Calculated properties

* gaseous Rh(CO), name: carbonylrhodium: binary-encounter-Bethe (BEB) theory on G0W0 levels//ωB97X-D3(BJ) (remark: not checked against measurements) maximum total electron-impact ionization cross section 10.4 Å², electron energy at the ionization cross section maximum 78 eV
* reactant complex of the gas-phase protolysis Rh(EtCp)(chd) + HCOOH → Rh(HCOO)(chd) + EtCpH, singlet; EtCpH: 1-ethylcyclopentadiene, chd: 1,3-cyclohexadiene: ωB97X-D3(BJ) H–C separation for the bond created by the reaction 2.54 Å, Mayer bond order of the H–C bond formed in the reaction 0.03